We ran DFT (r2SCAN) on an additional yttrium atom in the amorphous Cu50Ta50 matrix (initially placed in the largest voids and relaxed, averaged over sites) (remark: a learned potential made the glass) and found that its net Bader charge on Y in the relaxed resting position is 1.46 e, its Bader atomic volume of Y in the relaxed resting position is 14.0 Å3, its Y magmom, relaxed site is 0 μ_B and its shortest interatomic distance from Y after relaxation is 2.62 angstrom.
We ran DFT (r2SCAN) on Y on Ni's site in amorphous Ni50Ta50 (mean over sites) (remark: a learned potential made the glass) and found that its q_Bader(Y) is 1.25 e, its Bader region volume of the Y atom is 13.4 Å3, its local magnetic moment of Y is 0 μ_B and its shortest interatomic distance from Y is 2.50 angstrom.
We ran DFT (r2SCAN) on a N-for-O substitution paired with a Ge-for-Y substitution in cubic yttria (Ia-3) (charge q = -2, host site Y (CN 6, d(Y–O) = 2.28 Å)) and found that its Q_Y (Bader, single atom at r = 3.9 Å from the defect centre) is 2.19 e, its Q_O (Bader, single atom at r = 4.0 Å from the defect centre) is -1.42 e and its Q_Y (Bader, single atom at r = 4.6 Å from the defect centre) is 2.20 e.
We ran DFT (r2SCAN) on an additional yttrium atom in the amorphous W36Si14N50 matrix (initially placed in the largest voids and relaxed, averaged over sites) (remark: a learned potential made the glass) and found that its net Bader charge on Y in the relaxed resting position is 2.03 e, its Bader atomic volume of Y in the relaxed resting position is 13.3 Å3, its Y magmom, relaxed site is 0 μ_B and its shortest interatomic distance from Y after relaxation is 2.24 angstrom.
When yttrium in place of an tungsten atom in amorphous W39Si23N38 (average over sites) is calculated with DFT (r2SCAN) (remark: a learned potential made the glass), the q_Bader(Y) is 1.67 e, the Bader region volume of the Y atom is 12.9 Å3, the local magnetic moment of Y is 0 μ_B and the shortest interatomic distance from Y is 2.25 angstrom.
When Y on Au's site at the coherent twin boundary on (111) in Au (Fm-3m) is calculated with r2SCAN (VASP), the Bader charge of Y at the site nearest the fault plane is 1.8 e, the d_min(Y–Au) at the site closest to the fault plane is 2.955 angstrom, the off-site shift Δr(Y) at the site closest to the fault is 0.00 angstrom, the Q_Bader(Y), far from the fault is 1.8 e, the shortest Y–Au bond length far from the fault is 2.948 angstrom and the off-center displacement of Y far from the fault is 0.00 angstrom.
When an Y-for-La substitution paired with a Si-for-La substitution in hexagonal lanthana (charge +1, atom: Y with 6 O at 2.23 to 2.48 Å, part of the defect) is calculated with DFT (r2SCAN), the Y Bader charge q (ground state) is 2.20 e.
We ran DFT (r2SCAN) on Y diffusing by the vacancy mechanism in niobium mononitride (P-6m2) (Nb-site substitutional–vacancy pair, vacancy also on the Nb site) and found that its Bader atomic charge of yttrium in the transition-state configuration is 1.74 e, its μ(Y) at the transition state is 0 μ_B, its relaxation volume at the saddle point is 3.4 Å3, its shortest Y–N separation in the transition-state geometry is 2.27 angstrom and its shortest Y–Nb separation in the transition-state geometry is 2.90 angstrom.